DFT results

* Sc$_{6}$BiSbPS$_{3}$ (space group C2): HSE06 electronic DOS in a window of about ±0.4 eV centered on the Fermi energy 0.336 states/eV per atom
* CdPbGeO4 (space group Pmc21), +1.6% biaxial strain in the (100) plane, other dimensions held: LDA electronic DOS in a window of about ±0.4 eV centered on the Fermi energy 0.141 states/eV per atom
* Zr$_{4}$TiVN$_{6}$ (zirconium titanium vanadium nitride) (space group P3m1): r²SCAN electronic DOS in a window of about ±0.4 eV centered on the Fermi energy 0.442 states/eV per atom
* V6Mo3MnCr2 (space group Cmmm), +1.2% uniaxial strain along [010]: PBEsol electronic DOS in a window of about ±0.4 eV centered on the Fermi energy 0.766 states/eV per atom, strain-induced change in total energy 0.952 meV/atom, axial stress under uniaxial loading (tensile positive) 1.980 GPa
* HfZrSn$_{2}$Se$_{8}$ (hafnium zirconium tin selenide) (space group I-4m2): LDA electronic DOS in a window of about ±0.4 eV centered on the Fermi energy 0.236 states/eV per atom
* FeGaGe (iron gallium germanide) (space group P4/nmm): r²SCAN electronic DOS in a window of about ±0.4 eV centered on the Fermi energy 0.506 states/eV per atom, max. Γ phonon freq. (computed cell) 310.4 1/cm
* TaPt (space group Pmma): HSE12s electronic DOS in a window of about ±0.4 eV centered on the Fermi energy 0.630 states/eV per atom
* Y$_{2}$IrAuC (yttrium iridium gold carbide) (space group P4/mmm): r²SCAN electronic DOS in a window of about ±0.4 eV centered on the Fermi energy 0.325 states/eV per atom
* AgMgZn$_{4}$ intermetallic (space group P-6): r²SCAN electronic DOS in a window of about ±0.4 eV centered on the Fermi energy 0.206 states/eV per atom, max. Γ phonon freq. (computed cell) 250.4 1/cm
* Ni$_{2}$Pt$_{2}$Al intermetallic (space group C2/m): SG4 electronic DOS in a window of about ±0.4 eV centered on the Fermi energy 1.107 states/eV per atom, max. Γ phonon freq. (computed cell) 336.4 1/cm, enthalpy of mixing ΔH$_{mix}$ from the I4/m end members Ni$_{4}$Al and Pt$_{4}$Al -78.02 meV/atom
* ZrNbVN$_{3}$ (zirconium niobium vanadium nitride) (space group P-3m1): optB86b-vdW electronic DOS in a window of about ±0.4 eV centered on the Fermi energy 0.390 states/eV per atom
* TiAu$_{2}$ intermetallic (space group P2/m): r²SCAN+rVV10 electronic DOS in a window of about ±0.4 eV centered on the Fermi energy 0.729 states/eV per atom, spin polarization near the Fermi level 29.71 %, maximum local spin moment 1.176 μB
* CaMo2O5 (space group P21/m), +3% biaxial strain in the (100) plane: LDA+U electronic DOS in a window of about ±0.4 eV centered on the Fermi energy 0.462 states/eV per atom
* HfTaPd$_{10}$ intermetallic (space group C2/m): PBEsol+SOC electronic DOS in a window of about ±0.4 eV centered on the Fermi energy 0.536 states/eV per atom
* Pt$_{2}$Co$_{5}$NiGe$_{4}$ (platinum cobalt nickel germanide) (space group Fmm2): HSE06 (remark: doubtful: the cell isn't fully relaxed) electronic DOS in a window of about ±0.4 eV centered on the Fermi energy 0.292 states/eV per atom, spin polarization near the Fermi level -2.06 %, maximum local spin moment 1.949 μB, enthalpy of mixing ΔH$_{mix}$ from the P4mm end members PtNi$_{3}$Ge$_{2}$ and PtCo$_{3}$Ge$_{2}$ -10.24 meV/atom
* TaVIr$_{6}$Al$_{4}$ intermetallic (space group I4/mmm), uniaxially strained by +2.4% along [001], zero transverse strain: r²SCAN electronic DOS in a window of about ±0.4 eV centered on the Fermi energy 0.358 states/eV per atom, strain-induced change in total energy 9.527 meV/atom, axial stress under uniaxial loading (tensile positive) 8.997 GPa
* Re$_{3}$S$_{5}$Te (space group Cm): r²SCAN+D3(BJ) electronic DOS in a window of about ±0.4 eV centered on the Fermi energy 0.458 states/eV per atom, max. Γ phonon freq. (computed cell) 401.2 1/cm
* Rh$_{5}$Co intermetallic (space group P4/mmm), external pressure of 6 GPa: vdW-DF2 electronic DOS in a window of about ±0.4 eV centered on the Fermi energy 1.369 states/eV per atom, maximum local spin moment 1.461 μB
* Lu$_{2}$CuO$_{4}$ (lutetium copper oxide) (space group Cmce), lattice fixed to that of La$_{2}$CuO$_{4}$: HSE06 electronic DOS in a window of about ±0.4 eV centered on the Fermi energy 0.141 states/eV per atom
* CoIrNi2Cu8 (space group I4/mmm): LDA electronic DOS in a window of about ±0.4 eV centered on the Fermi energy 0.827 states/eV per atom, maximum local spin moment 1.552 μB
* Pd$_{3}$Au$_{3}$Cu$_{3}$InSn$_{2}$ (space group P-1): HSE06 electronic DOS in a window of about ±0.4 eV centered on the Fermi energy 0.312 states/eV per atom, enthalpy of mixing ΔH$_{mix}$ from the Pmmm end members PdAuCuIn and PdAuCuSn -0.153 meV/atom
* SnBi4O7 (space group P-3m1): revTPSS electronic DOS in a window of about ±0.4 eV centered on the Fermi energy 0.126 states/eV per atom
* LaAgIn$_{5}$ intermetallic (space group P4/mmm): r²SCAN electronic DOS in a window of about ±0.4 eV centered on the Fermi energy 0.410 states/eV per atom
* HfMo$_{3}$S$_{6}$Te$_{2}$ (space group P3m1): LDA electronic DOS in a window of about ±0.4 eV centered on the Fermi energy 0.185 states/eV per atom
* Pb$_{3}$Si$_{4}$ (lead silicide) (space group R-3m): PBEsol electronic DOS in a window of about ±0.4 eV centered on the Fermi energy 0.158 states/eV per atom, Voigt–Reuss–Hill shear modulus 26.82 GPa, Young's modulus E in the Hill approximation 68.29 GPa, elastic modulus C$_{11}$ 89.92 GPa, elastic modulus C$_{12}$ 34.09 GPa, elastic modulus C$_{13}$ 26.80 GPa
* TiNbWAl intermetallic (space group I-4m2): r²SCAN electronic DOS in a window of about ±0.4 eV centered on the Fermi energy 0.566 states/eV per atom
* MnNi intermetallic (space group P4/mmm), lattice fixed to that of MnCu: r²SCAN+rVV10 electronic DOS in a window of about ±0.4 eV centered on the Fermi energy 0.764 states/eV per atom, maximum local spin moment 3.833 μB
* TaTiCo intermetallic (space group Ima2): WC electronic DOS in a window of about ±0.4 eV centered on the Fermi energy 1.196 states/eV per atom
* CaRhN (calcium rhodium nitride) (space group P4/mmm): r²SCAN electronic DOS in a window of about ±0.4 eV centered on the Fermi energy 0.431 states/eV per atom
* RhCu$_{2}$In intermetallic (space group Cmmm): HISS electronic DOS in a window of about ±0.4 eV centered on the Fermi energy 0.179 states/eV per atom
* SrZnF$_{5}$ (strontium zinc fluoride) (space group C2/c): MS-PBEl electronic DOS in a window of about ±0.4 eV centered on the Fermi energy 0.557 states/eV per atom
* Co$_{2}$RhNi$_{3}$Mg$_{6}$ intermetallic (space group Immm), -1% (001) biaxial strain: PBEsol electronic DOS in a window of about ±0.4 eV centered on the Fermi energy 0.891 states/eV per atom, strain-induced change in total energy 1.985 meV/atom, average of the two in-plane principal stresses (tension taken as positive) -2.392 GPa